P on the Si site at the (111) twin boundary in MnP-type NiSi, 0.88 at/nm² of solute / DFT-r2SCAN (remark: not checked against measurements) / segregation energy from the same sort of site in bulk NiSi (negative if bound) (most stable site): -0.41 eV